Crystal & Space group & Case & Method & Remark & Result \\
\hline
intermetallic Sr$_3$Tl$_5$ & Cmcm & r2SCAN-relaxed structure, b < a < c & PBEsol + Boltzmann transport with a constant relaxation time & the same calculation in r2SCAN missed its lab check on Hall coefficients for a constant mean free path; a component's sign depends on the scattering that is assumed & low-field Hall coefficient R$_0$ for H ∥ a at T = 295 K -2.29 ×10⁻¹⁰ m³/C; 295 K ordinary Hall coeff. (low field, B along b, − for electrons, + for holes) -2.93 ×10⁻¹⁰ m³/C; low-field ordinary Hall coeff. (295 K, B ∥ c, n-type negative) 0.710 ×10⁻¹⁰ m³/C; directionally averaged low-field Hall coefficient R$_0$ at T = 295 K -1.50 ×10⁻¹⁰ m³/C \\
magnesium iridium arsenide (Mg$_4$Ir$_7$As$_6$) & Im$\bar{3}$m & crystal structure from r2SCAN & r2SCAN+SOC + Boltzmann transport with a constant relaxation time & the same calculation in r2SCAN missed its lab check on Hall coefficients for a constant mean free path & ordinary Hall coefficient R$_0$ in the weak-field limit at 295 K (negative for electron-like carriers) -0.028 ×10⁻¹⁰ m³/C \\
LaPt4In & F-43m & r2SCAN structure & r2SCAN+SOC + Boltzmann transport with a constant relaxation time & the same calculation in r2SCAN missed its lab check on Hall coefficients for a constant mean free path; the mean Hall coefficient's sign depends on the scattering that is assumed & ordinary Hall coefficient R$_0$ in the weak-field limit at 295 K (negative for electron-like carriers) 5.07 ×10⁻¹⁰ m³/C \\
La3Ni4Ga2 & C2/m & r2SCAN structure, axes b < c < a & r2SCAN + Boltzmann transport with a constant relaxation time & this method missed its lab check on Hall coefficients for a constant mean free path & directionally averaged low-field Hall coefficient R$_0$ at T = 295 K 1.44 ×10⁻¹⁰ m³/C \\
Hf3Ir5B2 & P4/mbm & r2SCAN structure & LAK + Boltzmann transport with a constant mean free path & the same calculation in r2SCAN missed its lab check; a component's sign depends on the scattering that is assumed; so anisotropic that a polycrystal's value can lie far from the mean; numerically unsure, as it hardly conducts in one direction & low-field Hall coefficient R$_0$ for H ∥ a at T = 295 K 0.274 ×10⁻¹⁰ m³/C; low-field ordinary Hall coeff. (295 K, B ∥ c, n-type negative) -153 ×10⁻¹⁰ m³/C; directionally averaged low-field Hall coefficient R$_0$ at T = 295 K -50.7 ×10⁻¹⁰ m³/C \\
LuTe3 & Cmcm & r2SCAN structure, axes a < c < b & HSE06 + Boltzmann transport with a constant relaxation time & the same calculation in r2SCAN missed its lab check on Hall coefficients for a constant mean free path; without dispersion, so weakly bound layers or chains may lie too far apart; so anisotropic that a polycrystal's value can lie far from the mean; numerically unsure, as it hardly conducts in one direction & low-field Hall coefficient R$_0$ for H ∥ a at T = 295 K -4.78 ×10⁻¹⁰ m³/C; 295 K ordinary Hall coeff. (low field, B along b, − for electrons, + for holes) 0.613 ×10⁻¹⁰ m³/C; low-field ordinary Hall coeff. (295 K, B ∥ c, n-type negative) -7.85 ×10⁻¹⁰ m³/C; directionally averaged low-field Hall coefficient R$_0$ at T = 295 K -4.01 ×10⁻¹⁰ m³/C \\
AlB2-type B$_2$Mg & P6/mmm & - & RPBE + Boltzmann transport with electron-phonon scattering & the same calculation in r2SCAN missed its lab check on Hall coefficients for a constant mean free path & low-field Hall coefficient R$_0$ for H ∥ a at T = 295 K -0.477 ×10⁻¹⁰ m³/C; low-field ordinary Hall coeff. (295 K, B ∥ c, n-type negative) 1.70 ×10⁻¹⁰ m³/C; directionally averaged low-field Hall coefficient R$_0$ at T = 295 K 0.249 ×10⁻¹⁰ m³/C; μ$_{Hall}$ (295 K, e-ph scattering only, from direction-averaged quantities) 3.8 cm² V⁻¹ s⁻¹ \\
intermetallic RhSn$_2$ & I4/mcm & crystal structure from r2SCAN & r2SCAN+SOC + Boltzmann transport with a constant mean free path & the same calculation in r2SCAN missed its lab check & low-field Hall coefficient R$_0$ for H ∥ a at T = 295 K 2.44 ×10⁻¹⁰ m³/C; low-field ordinary Hall coeff. (295 K, B ∥ c, n-type negative) -0.001 ×10⁻¹⁰ m³/C; directionally averaged low-field Hall coefficient R$_0$ at T = 295 K 1.62 ×10⁻¹⁰ m³/C \\